{"compound": "BaFeBP2O9", "space_group": "P-1", "method": "r²SCAN+U", "largest on-site spin moment (sphere-integrated) [μ_B]": 3.85}
{"compound": "Mn2CuLiO6", "space_group": "Cm, monoclinic", "method": "r²SCAN+U", "largest on-site spin moment (sphere-integrated) [μ_B]": 2.54}
{"compound": "Fr2AgMoCl6", "space_group": "Fm-3m", "method": "r²SCAN+U+rVV10", "largest on-site spin moment (sphere-integrated) [μ_B]": 2.17}
{"compound": "AlPd12V3", "space_group": "P4/mmm, tetragonal", "method": "r2SCAN", "largest on-site spin moment (sphere-integrated) [μ_B]": 1.90}
{"compound": "In2CoLa8", "space_group": "C2/m, monoclinic", "method": "r2SCAN", "largest on-site spin moment (sphere-integrated) [μ_B]": 0.62}
{"compound": "LaCoRhP2", "space_group": "I-4m2", "method": "r2SCAN", "largest on-site spin moment (sphere-integrated) [μ_B]": 1.25}
{"compound": "UCu2Na2Se4", "space_group": "C2/m, monoclinic", "method": "r2SCAN", "largest on-site spin moment (sphere-integrated) [μ_B]": 2.04}
{"compound": "MnPbSrBr6", "space_group": "P-31c, trigonal", "method": "r²SCAN+U+rVV10", "largest on-site spin moment (sphere-integrated) [μ_B]": 4.56}
{"compound": "RhCoCr", "space_group": "Cmcm, orthorhombic", "method": "r2SCAN", "largest on-site spin moment (sphere-integrated) [μ_B]": 2.58}
{"compound": "Ni2CoMo", "space_group": "I-4m2, tetragonal", "method": "r2SCAN", "largest on-site spin moment (sphere-integrated) [μ_B]": 1.35}
{"compound": "GdPdSb2", "space_group": "P4/nmm", "method": "r2SCAN", "largest on-site spin moment (sphere-integrated) [μ_B]": 7.12}
{"compound": "Fe2Cu4Y2Sr4O15", "space_group": "Fmmm, orthorhombic", "method": "r²SCAN+U", "largest on-site spin moment (sphere-integrated) [μ_B]": 3.14, "energy difference E_non-AM − EAM between the most stable non-altermagnetic and altermagnetic orders [meV per magnetic atom]": -6.2}